orthorhombic SnPd₅ in Cmmm | GGA-PBEsol | bulk modulus B_0: 188 GPa
hexagonal Ni₃V in P6₃/mmc | MACE-MPA-0 (machine-learned potential) | bulk modulus B_0: 228 GPa
Au8Ag3 in C2/m | GGA-PBEsol | bulk modulus B_0: 159 GPa
orthorhombic PdNiY₂As₂ in Pmc2₁ | SevenNet-l3i5 (machine-learned potential) | bulk modulus B_0: 99 GPa
SbH4I in P4/nmm | rev-vdW-DF2 | bulk modulus B_0: 16 GPa
B5N4P in I-4 | GGA-PBEsol | bulk modulus B_0: 308 GPa
orthorhombic CaSr₃S₄ in Cmmm | PET-OMat-S (machine-learned potential) | bulk modulus B_0: 50 GPa
Mg2Zn4SeS4Te in Cm | MACE-MPA-0 (machine-learned potential) | bulk modulus B_0: 54 GPa
Ag3InAl2Se6 in I-4 | GGA-PBEsol | bulk modulus B_0: 59 GPa
tetragonal Zn₂Cu₂Ca in I4/mmm | GGA-PBEsol | bulk modulus B_0: 74 GPa
monoclinic Ga₂AgSc₈ in C2/m | r²SCAN | bulk modulus B_0: 67 GPa
orthorhombic Fe₂LaAsN in Cmcm | GGA-PBEsol | bulk modulus B_0: 170 GPa
hexagonal Au₃Pt₂Ba in P6/mmm | PET-OMAD-S (machine-learned potential) | bulk modulus B_0: 120 GPa
monoclinic RbCs₂I₃Br₆ in C2/m | PET-OMat-S (machine-learned potential) | bulk modulus B_0: 7 GPa
orthorhombic RhNbP in Pnma | GGA-PBEsol | bulk modulus B_0: 257 GPa
tetragonal Nb₂ZrCaO₈ in I4̄m2 | r²SCAN | bulk modulus B_0: 144 GPa
Pt8CuAg3Ga4 in Immm | PET-OMAD-S (machine-learned potential) | bulk modulus B_0: 190 GPa
Mg4AgIn5 in P4/mmm | PET-MAD-S 1.6 (machine-learned potential) | bulk modulus B_0: 48 GPa
monoclinic Ni₂TiNa₂S₄ in C2/m | GGA-PBEsol | bulk modulus B_0: 62 GPa
tetragonal Mn₄WNb₅ in P4/mmm | SevenNet-0 (machine-learned potential) | bulk modulus B_0: 227 GPa
TiIrO4 in I41md | r²SCAN | bulk modulus B_0: 264 GPa
tetragonal Cu₂CoPt in I4̄m2 | GGA-PBEsol | bulk modulus B_0: 209 GPa
cubic Ag₂YLa in Fm3̄m | PET-MAD-S 1.6 (machine-learned potential) | bulk modulus B_0: 54 GPa
GaAlSSe2 in Cc | GGA-PBEsol | bulk modulus B_0: 32 GPa